Simulation summary

- Zr2Nb2C3As in P63/mmc: DFT-r2SCAN bulk modulus 213 GPa
- cubic NaReO$_3$ in Pm$\bar{3}$m: DFT-PBEsol bulk modulus 231 GPa
- cubic Ho$_5$Tm$_3$Ir$_2$In$_2$ in F$\bar{4}$3m: DFT-r2SCAN bulk modulus 73 GPa
- orthorhombic Zr$_6$ON$_2$ in Pnnm: DFT-r2SCAN bulk modulus 164 GPa